Computed values

We ran HSE06 on Ca2Rh3GaGe4 in No. 115 and found that its calculated energy gap is 0.0 eV.
We ran r2SCAN+U on Mn(SO2)2(AsF6)2 in Fdd2 and found that its electron effective mass m_n* (density of states) is 20 m_0, its conduction band effective density of states N_c at room temperature is 2.2e+21 per cm³, its energy distance to the next-lowest conduction band with the same spin orientation is 0.00 eV, its m_dh* is 19 m_0, its effective density of states for holes at room temperature is 2.1e+21 per cm³ and its spacing between the uppermost valence band and the next one of like spin is 0.28 eV.
When wolframite-type NaScW2O8 is calculated with HSE06, the calculated energy gap is 4.8 eV.
We ran r²SCAN on SrPtGa3 in No. 63 and found that its elastic modulus c11 is 124 GPa, its elastic modulus c12 is 60.3 GPa, its elastic modulus c13 is 60.2 GPa, its elastic modulus c22 is 142 GPa, its elastic modulus c23 is 51.0 GPa and its elastic modulus c33 is 111 GPa.
We ran r²SCAN on CaIr2Al2 in P4/mbm and found that its unscreened Drude ħω_p is 4.81 eV, its smallest principal value of unscreened ħω_p is 4.06 eV, its first (lowest) plasmon energy is 17.41 eV, its Q_LSP (−ε′/ε″) at 633 nm is 0.07, its opaque-surface solar absorptance α_sol is 43 % and its luminous transmittance T_lum for a 10 nm thin film is 28 %.
We ran HSE06 on Ti3GeO8 in No. 21 and found that its calculated lowest direct bandgap is 3.96 eV and its calculated band gap including spin-orbit coupling is 3.96 eV.
We ran r²SCAN on Ca5Pt4Au in No. 123 and found that its nearest-neighbour bond length d(Ca–Pt) is 2.98 Å and its nearest-neighbour bond length d(Ca–Au) is 3.14 Å.
When Sr(BF4)F in No. 15 is calculated with r²SCAN (remark: elastically unstable), the ρ_calc is 2.53 g/cm3.
We ran r²SCAN on TiTaNi in No. 70 and found that its magnitude of e²qQ/h at the Ta site is 1646 MHz, its highest Ta NQR frequency is 333 MHz, its zz component of the Ni electric-field-gradient tensor in its principal axis system is -3.49 ×10²¹ V/m², its Ni-site field-gradient asymmetry parameter is 0.84, its magnitude of e²qQ/h at the Ni site is 13.7 MHz and its highest Ni NQR frequency is 7.59 MHz.
When K2LiAsS4 in No. 70 is calculated with r2SCAN+rVV10, the average partial charge on potassium by Bader partitioning is 0.86 e, the average partial charge on lithium by Bader partitioning is 0.87 e, the average partial charge on arsenic by Bader partitioning is 1.18 e and the average partial charge on sulfur by Bader partitioning is -0.94 e.
We ran r²SCAN on Sc3Ru2RhAl3 in P-62m and found that its electron occupation of the 3d subshell per scandium atom is 1.7, its mean energy of the filled scandium 3d states measured from the Fermi level is -2.30 eV, its electron occupation of the 4d subshell per ruthenium atom is 7.7, its mean energy of the filled ruthenium 4d states measured from the Fermi level is -2.20 eV, its electron occupation of the 4d subshell per rhodium atom is 8.6 and its mean energy of the filled rhodium 4d states measured from the Fermi level is -3.02 eV.
We ran HSE06 on Bi2SnS4 in No. 62 and found that its calculated energy gap is 1.1 eV. Experimentally, Bi2SnS4 (hexagonal) has a band gap of 0.54 eV.